[RPBE at r2SCAN's lattice] o-HfO2 (Pca2_1, no. 29), complex of a vacant Hf site and H at an interstitial site, q = -3, point group C1: H-O bond distance at the defect site = 0.972 Å, H···O distance from the defect H atom to the nearest acceptor it points toward = 2.335 Å
[HISS] Si dangling bond (backed by two Si and one Ge) with added F near the interface of HfO2/SiO2 on Si0.75Ge0.25(001) strained to Si, 0.5 Å from interface 1 into the Si0.75Ge0.25, whose upper (001) face abuts SiO2 (remark: one site in one model; the site was built around H, so may be tight; a lower structure may be missing; not checked against measurements): passivation reaction energy relative to F2 molecules, with the Fermi level at Si0.75Ge0.25 midgap (negative if exothermic) = -5.15 eV, passivation reaction energy (negative if exothermic) from HF, releasing 1/2 H2 (Fermi level at mid-gap of Si0.75Ge0.25) = -2.11 eV